## Mg2ZrIr3 (Cmmm), (010) surface, 6.7 Å film
DFT-HSE06 results
remark: doubtful: it includes the strain energy of another functional's geometry
surface energy: 2.41 J/m2

## PdNiZnIn(110) surface (F-43m, No. 216), thickness t = 8.7 Å
vdW-DF-cx results
remark: doubtful: it includes the strain energy of another functional's geometry
surface energy: 1.35 J/m2

## Pd4Au(001) surface (Immm, No. 71), thickness t = 6.9 Å
DFT-r2SCAN results
surface energy: 1.83 J/m2

## Mg3Au2In (P4/mmm), (101) surface, 9.4 Å film
HSE03+SOC results
remark: doubtful: it includes the strain energy of another functional's geometry
surface energy: 0.92 J/m2

## In4AlP2Sb3 (Imm2), (010) surface, 8.8 Å film
DFT-r2SCAN results
surface energy: 0.53 J/m2

## Ta5Mo4Pt(101) surface (P4/mmm, No. 123), thickness t = 12.6 Å
DFT-r2SCAN results
surface energy: 3.17 J/m2

## KLi2As (Pmmn), (100) surface, 8.9 Å film
PBEsol+D3(BJ) results
remark: doubtful: it includes the strain energy of another functional's geometry
surface energy: 0.80 J/m2

## Y6BS5(100) surface (C2/m, No. 12), thickness t = 9.4 Å
SG4 results
remark: doubtful: it includes the strain energy of another functional's geometry
surface energy: 1.40 J/m2

## Zr2Ni2Sb (P4/mbm), (100) surface, 10.2 Å film
AM05 results
remark: doubtful: it includes the strain energy of another functional's geometry
surface energy: 1.96 J/m2

## Ru2ZnAl3 (P4/mmm), (101) surface, 11.7 Å film
DFT (LDA) results
remark: doubtful: it includes the strain energy of another functional's geometry
surface energy: 2.61 J/m2

## RbMo3Se3(0001) surface (P63/m, No. 176), thickness t = 4.5 Å
r2SCAN+D3(BJ)-ATM results
surface energy: 1.05 J/m2

## Zr2S3(11-20) surface (R-3, No. 148), thickness t = 12.3 Å
vdW-DF3-opt2 results
remark: doubtful: it includes the strain energy of another functional's geometry
surface energy: 0.99 J/m2